Calculated properties

Crystal, Symmetry, System, Functional, Remark, Result
GaVC₂, Cm, -, PBEsol, -, hole mass (harmonic mean over directions) 2.418 m_e
ordered Sn₀.₅Si₀.₅O₂, C2, -, PBE, -, hole mass (harmonic mean over directions) 2.039 m_e
ScGaAl₆N₈, C2/m, +1.5% biaxial strain in the (100) plane, PBEsol, -, "hole mass (harmonic mean over directions) 0.513 m_e; energy relative to the unstrained cell 5.100 meV/atom; mean in-plane stress, positive in tension 6.087 GPa"
Os₂Si₃, Pbcn, "+3% biaxial strain in the (001) plane, other dimensions held", PBEsol, -, "hole mass (harmonic mean over directions) 0.472 m_e; energy relative to the unstrained cell 42.31 meV/atom; mean in-plane stress, positive in tension 15.07 GPa"
HfZr₂O₆, C2, -, PBEsol, doubtful, hole mass (harmonic mean over directions) 2.113 m_e
YScSi₂O₇, C2, +2.4% biaxial strain in the (001) plane, PBEsol, doubtful: two programs disagree under PBEsol, hole mass (harmonic mean over directions) 2.195 m_e
Mo2SSe3, P-3m1, -, r2SCAN+rVV10, -, hole mass (harmonic mean over directions) 0.903 m_e
KLaHf₂O₆, I4̄2m, -, PBEsol, -, hole mass (harmonic mean over directions) 1.224 m_e
ordered Si₂.₅Ge₀.₅N₄, Pm, "+3% biaxial strain in the (001) plane, other dimensions held", r2SCAN, -, "hole mass (harmonic mean over directions) 1.060 m_e; mean in-plane stress, positive in tension 15.58 GPa"
LiF, Fm3̄m, +0.8% uniaxial strain along [001], r2SCAN+D4, doubtful, hole mass (harmonic mean over directions) 2.631 m_e
In₂Sc₃Al₃N₈, Pm, -, PBE, -, hole mass (harmonic mean over directions) 0.679 m_e
tetragonal PbTiO₃, -, at 8 GPa, GLLB-SC, -, hole mass (harmonic mean over directions) 0.537 m_e
Mg₄Hf₂SnSiN₈, P1, -, mBJ, doubtful, hole mass (harmonic mean over directions) 2.774 m_e
ordered Ba₀.₅Sr₀.₅O, R3̄m, -, PBEsol+D3(BJ), -, hole mass (harmonic mean over directions) 1.189 m_e
ScBN₂, P3m1, -, WC, -, hole mass (harmonic mean over directions) 1.005 m_e
MgZnCl4, C2/m, +2.4% biaxial strain in the (100) plane, PBE+D3(BJ), doubtful, hole mass (harmonic mean over directions) 1.201 m_e